DFT results

formula	symmetry	case	method	remark	result
SrHgPb intermetallic	No. 186	geometry optimized at the r²SCAN level	GGA-PBEsol	-	average carrier speed at the Fermi level 5.60 ×10⁵ m/s
cubic Y2O3	Ia-3	interstitial N	DD-RSH-CAM	the guest may have taken a host atom's site	shortest N–Y separation, defect charge -3 2.14 angstrom
a-In–Ga–Zn–O with cation ratio In:Ga:Zn = 4:1:1	-	O atom (neighbours In at 2.17 Å (which has 6 O), In at 2.20 Å (6 O), In at 2.22 Å (5 O), In at 2.35 Å (6 O); 3.88 Å from the defect) at an O vacancy holding one H (charge +1; as H on metal; the missing O was bonded to 4 In; nearest metals In at 2.0 Å, In at 2.1 Å, In at 2.2 Å, In at 2.8 Å and In at 3.7 Å)	r²SCAN	such values missed their lab check; a learned potential made the glass	¹⁷O C_Q 1.93 MHz; asymmetry ηQ of the quadrupole coupling tensor 0.26
H₃PO₄-facilitated splitting of the Si–N linkage of Si(NHSiH₃)(NH₂)₂-NH₂ (a molecular model of silicon nitride) by water in aqueous media	-	3 extra explicit H2O, [etchant] = 1 M, associative alternative to the lowest pathway found	r2SCAN-D4/SMD//B3LYP-D4	this method missed its lab check; ωB97M-V's Si-N barriers are far below those from measured etch rates	Gibbs energy of activation at 25 °C taken as the largest increase from the reactants or any preceding minimum 30.0 kJ mol⁻¹
gaseous WOBr3	-	name: tribromooxotungsten	ωB97X-D3(BJ)	-	lowest Hirshfeld spin population among the bromine atoms 0.04; highest Br Hirshfeld spin population 0.11
a-In–Ga–Zn–O with cation ratio In:Ga:Zn = 1:3:6	-	O atom (bonded to 1 In, 1 Ga and 1 Zn; 1.61 Å from the defect) at interstitial H (charge +1; as a hydroxyl; nearest metals Ga at 2.4 Å, In at 2.6 Å, In at 2.6 Å, Zn at 2.7 Å and Zn at 2.9 Å)	LAK on r2SCAN geometries	such values missed their lab check; a learned potential made the glass	¹⁷O C_Q -4.59 MHz
Si(110) surface with all other sites capped by H	-	band of the Si-H stretch of SiH bonded to three Si (2 modes per cell) at the reacting site after the step SiH2Cl* → SiH* + HCl(g) (at two bonded surface atoms (Si-SiH2Cl and Si-H)), 1.3 nm² per periodic cell	r2SCAN+rVV10	the product may have lower forms	intensity-weighted centroid of the harmonic frequencies 2149 1/cm; Morse-estimated fundamental ν01 2069 1/cm; harmonic vibrational frequency upon H-to-D isotopic substitution 1545 1/cm
amorphous HfO₂ surface bearing 6.7 OH groups per nm²	-	1,3-dimethylimidazol-2-ylidene adsorbed, in-plane cell area 1.19 nm²	transition-state theory on optB88-vdW//r2SCAN+rVV10	not checked against measurements; one patch of a glass that a learned potential made	Arrhenius Ea for molecular desorption at 250 °C 1.60 eV; log10 k_des (k_des in s⁻¹) for desorption of the intact molecule at 150 °C -1.3; log10 k_des (k_des in s⁻¹) for desorption of the intact molecule at 250 °C 2.4; log10 k_des (k_des in s⁻¹) for desorption of the intact molecule at 350 °C 4.8; log10 k_des (k_des in s⁻¹) for desorption of the intact molecule at 450 °C 6.6